Computed values

- trigonal AuGa2Sb3As6 (P3m1, No. 156): r2SCAN+D4 average DOS within approximately ±0.4 eV of the Fermi level 0.326 states/eV per atom
- rhombohedral NaFeBi2O6 (R3, No. 146): PET-OMat-S (machine-learned potential) lowest zone-center optical phonon frequency (negative if imaginary) 107.5 cm^-1